Calculated properties

At the SevenNet-l3i5 (machine-learned potential) level, Ca₄Pt₄Si₃Ge [#146] shows a formation energy of -0.96 eV per atom.
According to HSE, Ir₃Rh₃TiAl [#69] has a formation energy of -0.69 eV per atom.
According to PET-MAD-S 1.6 (machine-learned potential), Zr5ZnPb3 [P63/mcm] has a formation energy of -0.45 eV per atom.
At the GGA-PBEsol level, Sr₂Ag₂ZrS₅ [#12] shows a formation energy of -1.39 eV per atom.